the rhombohedral BaTiO₃ (11-20)/tetragonal InGaAs₂ (100) [zincblende (110)] heterojunction, fit 3 was studied in r²SCAN+rVV10 with HSE06 band edges, where its ΔE_v (BaTiO₃ relative to InGaAs₂) equals -3.15 eV and its ΔE_c (BaTiO₃ relative to InGaAs₂) equals -0.0434 eV.
I4/mmm BaO2(110) on I-42d CuBS2(110) was studied in r²SCAN+rVV10 with HSE06 band edges, where its ΔE_v (BaO₂ relative to CuBS₂) equals 0.127 eV and its ΔE_c (BaO₂ relative to CuBS₂) equals 1.25 eV.
Within r²SCAN+rVV10 with HSE06 band edges, the tetragonal ZrO₂ (001)/orthorhombic DyCl₃ (001) heterojunction, fit 2 (remark: 4f levels left out) is found to have a ΔE_v (ZrO₂ relative to DyCl₃) of -1.15 eV and a ΔE_c (ZrO₂ relative to DyCl₃) of -0.241 eV.
I4/mmm Ba2SnO4(001) on Fd-3m Ge(100), fit 4 was studied in r²SCAN+rVV10 with HSE06 band edges, where its ΔE_v (Ba₂SnO₄ relative to Ge) equals -2.93 eV and its ΔE_c (Ba₂SnO₄ relative to Ge) equals 0.819 eV.